Computed values

When Zn2Sc2Ba (Cmmm) is calculated with HSE12s (remark: without LO-TO splitting), the highest-frequency Γ mode without LO–TO splitting is 219 cm⁻¹.
We ran PET-OMat-S (machine-learned potential) on PtZr2Si2 (P4/mbm) (remark: without LO-TO splitting) and found that its highest-frequency Γ mode without LO–TO splitting is 442 cm⁻¹.